At the DD-PBE0 on HSE06 geometries level, Zn on Si's site in diamond cubic Si [Fd-3m] (charge -1, spin 1/2, about Cs symmetry, nucleus: Si with 4 Si at 2.36 Å, 7.73 Å from the atom with the most spin, mean of 2 alike) shows a net unpaired spin inside the atomic Voronoi polyhedron of 0.012 electrons. According to RPA@PBEsol//r2SCAN+rVV10, the reaction HCl(g) → HCl(surface, split or whole) on initially clean bixbyite In2O3(111) after adsorption of 0.6 HCl/nm² (in-plane supercell area: 1.78 nm2) (remark: not checked against measurements) has an avg. reaction energy, zero to current coverage of -2.48 eV. According to r2SCAN+rVV10//rev-vdW-DF2, VO3 [C2/m, #12] (remark: not checked against measurements; has imaginary modes; open d shells are described poorly without a U) has an E_f of -2.2 eV atom⁻¹. At the HISS level, an N vacancy near the interface of Si2N2O on Si(001) (1.4 Å into the amorphous Si2N2O from interface 1, total charge +2, reaction: H in the N vacancy → the vacancy + H on a nearby anion) (remark: one path at one site in one model; the products have a lower arrangement; not checked against measurements) shows a barrier height for the reverse reaction of 0.86 eV and a reaction energy, ΔE of 0.89 eV.